{"compound": "a-SiOC (9 at.% C, H-free, Si42C10O64 supercell)", "system": "one He atom, guest in the most stable position of one cell, its centre 3.03 Å from the nearest atom of the empty glass, nearest guest–host pair He–O at 3.03 Å", "method": "PBE0-D3(BJ) on r2SCAN+rVV10 geometries", "remark": "not checked against measurements; the glass is a bond-switching model", "incorporation energy E_inc (free-gas reference, negative means bound) [eV]": -0.04}